Compound & Case & Functional & Remark & Result \\
\hline
third transition state in the aqueous cleavage of the Ga-O bond of [Ga(OH)3-OSi(OH)3]⁻ (a cluster model of a silicate of Ga) by H2O2 (keeping its O-O bond) & 3 further explicit waters, etchant at 1 mol/L, a path on which the metal first binds the new group; at this point: Ga-O breaks & ωB97M-V/SMD//B3LYP-D4 & - & Ga-O Wiberg bond order (bond to the leaving group) 0.13; intrinsic atomic orbital charge on the central Ga 1.32 e; intrinsic atomic orbital charge on the leaving O -0.89 e \\
the reaction Ru(CH2CHCHCH2)(PhEt)* + O* → Ru(cyclo[C(CHCH3)CHCHCHCHCH])(CH2CHCHCH2)* + OH* on Ru(10-11) & PhEt: ethylbenzene & harmonic transition-state theory on optB88-vdW//rev-vdW-DF2 & the same calculation in rev-vdW-DF2 missed its lab check on barriers; a bond is so stretched that an adsorbate may be little more than its pieces; the barrier may be far too high, as the path may not begin at the reactant's lowest pose & log10 of the backward rate constant in s⁻¹ (300 °C, per site at unit coverages) 0.3 \\
the reaction Ta(NH2)F3* → Ta(NH2)F2* + F* on N-terminated ε-TaN(10-11) & - & RPBE//rev-vdW-DF2 & this method puts whole depositions too far uphill & reaction energy (each species adsorbed separately) -0.58 eV \\
isolated Mo⁰–Ba⁰ atom pair & lowest electronic state found & scalar-relativistic r2SCAN & - & highest occupied orbital energy (1.4 Å apart) -3.96 eV; highest occupied orbital energy (1.5 Å apart) -4.10 eV; highest occupied orbital energy (1.6 Å apart) -3.85 eV; highest occupied orbital energy (1.8 Å apart) -3.49 eV; highest occupied orbital energy (2 Å apart) -3.23 eV; highest occupied orbital energy (2.2 Å apart) -2.80 eV \\